[r2SCAN+SOC] (100)-oriented monoclinic HfO2 surface (#14), 5.0 Å thick film: ionization energy = 7.6 eV
[vdW-DF-cx] (100)-oriented CsGaH4 surface (#62), 9.9 Å thick film: ionization energy = 5.9 eV
[HISS] (100)-oriented AgIn2NaTe4 surface (#121), 16.0 Å thick film: ionization energy = 5.6 eV
[WC] (100)-oriented Br5PRb2 surface (#107), 15.4 Å thick film: ionization energy = 5.7 eV
[HSE06] (100)-oriented AsCs2F5 surface (#107), 13.2 Å thick film: ionization energy = 7.0 eV
[vdW-DF3-opt2] Cl3LiZn (#36), atomically thin sheet, 2-layer slab: ionization energy = 7.9 eV
[MS-B86bl] NaLiZnTe2 (P3m1), (11-20) surface, 8.8 Å film: ionization energy = 5.0 eV
[N12-SX] (11-20)-oriented Cd2P2Ra surface (#164), 11.0 Å thick film: ionization energy = 3.9 eV
[r2SCAN+D4] SrCuSF (P4/nmm), (100) surface, 5.8 Å film: ionization energy = 3.4 eV
[LDA] Zn5SeTe4 (I-4m2), (100) surface, 8.5 Å film: ionization energy = 5.4 eV
[vdW-DF2] (001)-oriented AlO6Ta2 surface (#136), 17.9 Å thick film: ionization energy = 5.5 eV
[PBEsol] (010)-oriented ClErO3Se surface (#62), 10.4 Å thick film: ionization energy = 7.0 eV
[r2SCAN] (100)-oriented Mg2S2SeZn surface (#36), 6.0 Å thick film: ionization energy = 5.9 eV
[PBEsol] (100)-oriented BiBrCa4Te2 surface (#139), 9.4 Å thick film: ionization energy = 3.9 eV
[r2SCAN+SOC] AgAuCl4, sheet: ionization energy = 7.0 eV
[r2SCAN+rVV10] (10-10)-oriented Br3CsMn surface (#194), 6.5 Å thick film (remark: not the ground state): ionization energy = 5.1 eV
[r2SCAN] (110)-oriented BeCd2O3 surface (#36), 10.0 Å thick film: ionization energy = 5.5 eV
[AM05] (100)-oriented AlGa2NP2 surface (#119), 7.3 Å thick film: ionization energy = 4.9 eV
[HISS] (010)-oriented Al5As2P3 surface (#8), 5.9 Å thick film: ionization energy = 6.2 eV
[EV93] (010)-oriented Cd3Se2Te surface (#44), 13.2 Å thick film: ionization energy = 5.1 eV
[rSCAN] (010)-oriented GeO2 surface (#9), 13.4 Å thick film (remark: doubtful: the cells may differ in a second way, such as a distortion that only some of them made, so their differences needn't come from the stated change): ionization energy = 7.8 eV
[r2SCAN] (001)-oriented CaCs2F4 surface (#139), 22.1 Å thick film: ionization energy = 6.3 eV
[PBEsol] (100)-oriented CaNi2O5 surface (#59), 5.4 Å thick film: ionization energy = 4.4 eV
[LDA] (001)-oriented PbTe2 surface (#205), 7.6 Å thick film: ionization energy = 4.6 eV
[HISS+SOC] Pb2CdSeTe2 (Imm2), (010) surface, 6.2 Å film (remark: doubtful: this k-mesh is coarse for a metal): ionization energy = 4.9 eV
[TPSS] (001)-oriented CdTe surface (#62), 11.5 Å thick film: ionization energy = 5.4 eV; vs lab value: CdTe (phase not stated): ionisation energy = 5.78 eV (photothreshold)
[r2SCAN] Br2S2Zr, neutral missing sulfur atom (site 2 of 2) in a sheet, 30-site supercell (remark: doubtful): ionization energy = 6.4 eV
[TASK] (100)-oriented Al4GaSb5 surface (#119), 6.5 Å thick film: ionization energy = 5.1 eV
[r2SCAN+rVV10] (010)-oriented GeMg2O6Si surface (#14), 7.6 Å thick film: ionization energy = 6.7 eV
[HISS] O4Sn3Zn (#38), atomically thin sheet, 2-layer slab (remark: doubtful): ionization energy = 4.8 eV
[HSE06] VMoF6 (R-3), (10-10) surface, 4.5 Å film: ionization energy = 7.2 eV
[HSE06] (100)-oriented GeO8Sc4 surface (#12), 10.1 Å thick film: ionization energy = 9.3 eV